Calculated properties

Calculations on the (001) facet of AuO2 in I41/amd (film thickness 7.1 Å) with DFT (PBEsol) yield a workfunction of 6.46 eV.
Calculations on a 2D form of WMoAs2I2 in Pm (2L) with PBE+D3(BJ) (remark: doubtful) yield a workfunction of 3.20 eV.